Computed values

ZnMgEuAs2 [P3m1] was studied in HSE, where its theoretical band gap Eg equals 0.86 eV.
PaY3K4S8 [R-3m] was studied in HSE, where its theoretical band gap Eg equals 0.00 eV.
RbAgCdBr4 [P21/m] was studied in HSE, where its theoretical band gap Eg equals 3.52 eV.
Within HSE, In2KRbCl4 [P2/m] is found to have a theoretical band gap Eg of 3.55 eV.
C8H24Cl2CuN4O8 [P-1] was studied in HSE, where its theoretical band gap Eg equals 3.64 eV.
Within r²SCAN, Zn3Cu2Pd2 [C2/m] is found to have a theoretical band gap Eg of 0.00 eV.
Within r2SCAN+U+rVV10, MnAg2K3Cl9 [P-3m1] is found to have a theoretical band gap Eg of 0.00 eV.
Within HSE, IrAgO4 [P-1] is found to have a theoretical band gap Eg of 0.50 eV.
CrMnTlO6 [C2] was studied in HSE, where its theoretical band gap Eg equals 1.27 eV.
Within HSE, TaBiCa2O6 [P21/m] is found to have a theoretical band gap Eg of 2.72 eV.
SnInZr4 [P4/mcc] was studied in r²SCAN, where its theoretical band gap Eg equals 0.00 eV.
In2Ca2O5 [Pnma] was studied in HSE, where its theoretical band gap Eg equals 2.68 eV.